Computed values

compound; symmetry; theory; Debye temperature from elastic constants [K]; observed
ordered YSe1.5S0.5; P1; SevenNet-0+D3(BJ) (machine-learned potential); 223.1; -
PtPdTe4; C2/m; PBEsol; 222.3; -
Sc5Rh6Ga; Immm; PBEsol; 387.2; -
CaSiO3; Cmcm; HSE06; 940.8; CaSiO3 (wollastonite, P-1): Debye temperature = 594 K (from elastic constants)
Sr3Pd2Sn3; C2/m; PBEsol; 212.6; -
Ti4Ag3Au5; Imm2; PET-OMat-S (machine-learned potential); 211.5; -
ordered MnAl1.5Ga1.5; C222; r²SCAN; 387.9; -
beta-Sn3N4; -; MACE-MPA-0 (machine-learned potential); 329.3; -
RuCu5; Pm; PBEsol; 375.0; -
SrCuO2; Cmmm; PBEsol; 489.8; -
MgAg3ZnGa; P21/m; PBEsol; 263.5; -
ordered Ta2Se1.5S1.5; Pm; PET-OMat-S (machine-learned potential); 275.0; -
Sc3ZnS; Cmcm; PBEsol; 416.1; -
AgCuNiSn; Ama2; PBEsol; 247.0; -
In4NP2As; Cm; PBEsol; 275.5; -
HfPt5Pb2; I4/mmm; r²SCAN; 177.9; -